compound  symmetry  theory  result
LaCoGe$_{2}$ (lanthanum cobalt germanide)  Cmcm  r2SCAN  mean Bader charge (La) 1.51 e; mean Bader charge (Co) -0.35 e; mean Bader charge (Ge) -0.58 e
In3AsP2  Cc  r²SCAN+rVV10  elastic constant (C44) 28.2 GPa; elastic constant (C55) 28.0 GPa; elastic constant (C66) 35.7 GPa; elastic constant (C15) 10.7 GPa; elastic constant (C25) -10.6 GPa; elastic constant (C35) 0.0 GPa